DFT results

Co7In (Fm-3m) by N12-SX => magnetic moment 1.3 μ_B/atom
SrPtPb (P63/mmc) by DFT (PBEsol) (remark: doubtful: it relaxed to a cell whose proportions differ from the given one's by over 8%) => cell volume per atom 25 A^3/atom
Ge3S2Te4 (P3m1), at 3 GPa by N12-SX => calculated E_g 0.0 eV
Cr2Hf2C3 (R3m, no. 160), +1% isotropic strain within the (10-10) plane by r2SCAN meta-GGA => (10-10) out-of-plane strain -0.807 %
TiCuPt3Al (Amm2, no. 38) by EAM (force field) (remark: doubtful: it relaxed to a cell whose proportions differ from the given one's by over 8%) => lowest zone-centre optic mode frequency (negative when imaginary) -37.21 cm⁻¹
HfTiS3Se (Cm), +3.6% shear strain between [001] and [010] by evGW@r2SCAN => calculated E_g 1.3 eV
Ni5CuGa4 (P4/mmm), -0.8% biaxial strain in the (001) plane by r2SCAN meta-GGA => cell volume per atom 12 A^3/atom
BaCu4Se3 (Cmcm, no. 63), +3% (100) biaxial strain, out-of-plane dimension fixed by r2SCAN meta-GGA (remark: doubtful) => E_strain 12.49 meV per atom
U2Co3Si (P63/mmc), +3.6% biaxial strain in the (0001) plane by DFT (PBEsol) => (0001) out-of-plane strain -2.570 %
Gd3SnC (Pm-3m) by HSE06 hybrid DFT => calculated E_g 0.0 eV
C34H44 (P-1, no. 2), at a pressure of 4.5 GPa by vdW-DF2 => CBM effective mass 2.08 mₑ
Co3AgPt2Sb6 (R-3) by r2SCAN meta-GGA => cell volume per atom 19 A^3/atom